α-cristobalite SiO2(101) surface with 4.9 single silanol groups/nm², reaction O-Sn(NMe2)3* + H2O2 → O-Sn(NMe2)2(OOH)* + HNMe2 (co-reactant's ligand exchange; following O-H* + Sn(NMe2)4 → O-Sn(NMe2)3* + HNMe2; the grafted Sn is bonded to one O of the surface), 1.63 nm² cell
functional: transition-state theory on HSE06-D3(BJ)//r2SCAN+rVV10
remark: r2SCAN+rVV10 missed its lab check on barriers; the products lie above the transition state
log10 of the reaction rate per free site (s⁻¹) from the gas phase at 1 Torr and 400 °C: 4.3
log_10 k(100 °C) for barrier crossing by the adsorbed reactant (k in s⁻¹): 8.9
log_10 k(200 °C) for barrier crossing by the adsorbed reactant (k in s⁻¹): 9.3
log_10 k(300 °C) for barrier crossing by the adsorbed reactant (k in s⁻¹): 9.6
log_10 k(400 °C) for barrier crossing by the adsorbed reactant (k in s⁻¹): 9.8